compound, system, functional, remark, initial-state O 1s core-level shift (CLS) from the mean O binding energy in the defect-free film [eV], initial-state O 1s core-level shift (CLS) from the same atom's binding energy in the pristine structure [eV]
am-InGaZnO4, "O atom (bonded to 1 In, 1 Ga and 1 Zn; 2.42 Å from the defect) at an O vacancy (charge 0; the missing O was bonded to 2 Ga and 1 Zn; nearest metals Ga at 1.3 Å, Zn at 1.9 Å, Ga at 2.5 Å, Ga at 3.1 Å and Zn at 3.4 Å)", r²SCAN, not checked against measurements; a learned potential made the glass; with the core hole its sign may differ, -0.38, -0.24